[r²SCAN+rVV10] substrate-free HfO2 film 6 cation layers thick, cut parallel to the (110) plane of the tetragonal P42/nmc crystal, indexed on a 3.6 × 3.6 × 5.2 Å cell, with 3 H2O taken up on each face per 26 Å² cell (remark: this method missed its lab check): specific surface energy (mean of both faces, relative to the crystal and free H2O at 0 K) = -0.64 J m⁻²
[r²SCAN+rVV10] amorphous SiO2 with 4.1 OH per nm², loss peak (mostly the O-H stretch of OH bonded to Si; the higher in wavenumber of 2 such) in the infrared difference spectrum (after less before, reacting groups only, field normal to the surface, 20 cm-1 line width) of the step O-H* + SiH2I2 → O-SiH2I* + HI, 1.5 nm² cell (remark: not checked against measurements; one small patch, and a learned potential made the glass; the product may have lower forms): IIR lost per cell (one line of equal height) = 60 km/mol